{"compound": "TaHfSi", "space_group": "Ima2", "method": "r²SCAN", "formation energy per atom [eV atom⁻¹]": -0.69}